{"formula": "orthorhombic Ni1 Pd1 Rh1 Zr1", "sg": "Pmmm", "case": "Rh-site Au, 1 in 8", "xc": "PBEsol", "lattice parameter a [angstrom]": 3.839, "unit cell dimension b [angstrom]": 3.841, "cell parameter along the c axis [angstrom]": 3.943, "average distance from the dopant site to its 12 nearest neighbors [angstrom]": 2.769, "ΔV/V (per-atom volumes) [%]": 0.733}
{"formula": "Ba2HfOS3", "sg": "Immm", "case": "P substituting for S (next to 1 Hf), 1 in 15", "xc": "r²SCAN", "lattice parameter a [angstrom]": 4.135, "unit cell dimension b [angstrom]": 5.055, "cell parameter along the c axis [angstrom]": 16.34, "average distance from the impurity site to its closest neighbour [angstrom]": 2.647, "ΔV/V (per-atom volumes) [%]": 0.592}
{"formula": "NbW2S3Te3", "sg": "Cm", "case": "N substituting for S (site 2 of 3), 1 in 9", "xc": "r²SCAN+rVV10", "lattice parameter a [angstrom]": 13.80, "unit cell dimension b [angstrom]": 3.395, "cell parameter along the c axis [angstrom]": 10.47, "average distance from the dopant site to its 3 nearest neighbors [angstrom]": 1.994, "ΔV/V (per-atom volumes) [%]": -0.626}
{"formula": "RaSnF6", "sg": "R-3", "xc": "PBEsol", "lattice parameter a [angstrom]": 7.559, "cell parameter along the c axis [angstrom]": 7.496, "density [g/cm^3]": 6.160, "nearest-neighbor distance averaged over all atoms [angstrom]": 2.092, "minimum interatomic distance [angstrom]": 1.983}
{"formula": "RuPtAl4", "sg": "R-3m", "xc": "r²SCAN", "lattice parameter a [angstrom]": 4.135, "cell parameter along the c axis [angstrom]": 20.49}
{"formula": "trigonal Pt2 S5 Se1 Ti1", "sg": "P3m1", "case": "Se-site I, 1 in 4", "xc": "r²SCAN+D3(BJ)", "lattice parameter a [angstrom]": 3.534, "cell parameter along the c axis [angstrom]": 16.46, "average distance from the dopant site to its 3 nearest neighbors [angstrom]": 2.825, "ΔV/V (per-atom volumes) [%]": 1.861}
{"formula": "Ni1 Se2", "case": "isolated sheet", "xc": "PBEsol", "lattice parameter a [angstrom]": 3.486, "thickness between the outermost atoms [angstrom]": 2.447}
{"formula": "hexagonal Ba1 Si2", "sg": "P6/mmm", "case": "Si-site Cu, 1 in 24", "xc": "r²SCAN", "lattice parameter a [angstrom]": 4.103, "average distance from the dopant site to its 3 nearest neighbors [angstrom]": 2.315}
{"formula": "Mg2InBi", "sg": "P4/mmm", "case": "Pb substituting for Bi, 1 in 8", "xc": "r²SCAN", "lattice parameter a [angstrom]": 4.849, "cell parameter along the c axis [angstrom]": 4.232, "average distance from the dopant site to its 12 nearest neighbors [angstrom]": 3.263, "ΔV/V (per-atom volumes) [%]": -0.144}
{"formula": "cubic Au1 Bi1 Ni1", "sg": "F-43m", "xc": "r²SCAN", "lattice parameter a [angstrom]": 6.194}
{"formula": "orthorhombic ordered Cs0.75Rb0.25Br", "sg": "Cmmm", "xc": "HSE06", "lattice parameter a [angstrom]": 10.28, "unit cell dimension b [angstrom]": 14.52, "cell parameter along the c axis [angstrom]": 5.133}
{"formula": "Nb2Mn3Ge", "sg": "R-3m", "xc": "r²SCAN", "lattice parameter a [angstrom]": 4.935, "cell parameter along the c axis [angstrom]": 12.09}
{"formula": "Ba2WO5", "sg": "Pnma", "case": "Mg substituting for W, 1 in 4", "xc": "r²SCAN", "lattice parameter a [angstrom]": 7.406, "unit cell dimension b [angstrom]": 5.722, "cell parameter along the c axis [angstrom]": 11.73, "average distance from the dopant site to its 6 nearest neighbors [angstrom]": 2.042, "ΔV/V (per-atom volumes) [%]": 1.167}
{"formula": "Cs2ScCoBr6", "sg": "P-3m1", "xc": "r²SCAN", "lattice parameter a [angstrom]": 7.717, "cell parameter along the c axis [angstrom]": 6.204}
{"formula": "α-GeTe", "sg": "R3m", "case": "Ge-site C, 1 in 27", "xc": "r²SCAN", "lattice parameter a [angstrom]": 4.162, "cell parameter along the c axis [angstrom]": 11.04, "average distance from the dopant site to its 3 nearest neighbors [angstrom]": 2.301, "ΔV/V (per-atom volumes) [%]": -1.120}
{"formula": "orthorhombic As1 Ga2 In2 P3", "sg": "Fmm2", "xc": "r²SCAN", "lattice parameter a [angstrom]": 8.065, "unit cell dimension b [angstrom]": 8.095, "cell parameter along the c axis [angstrom]": 11.53}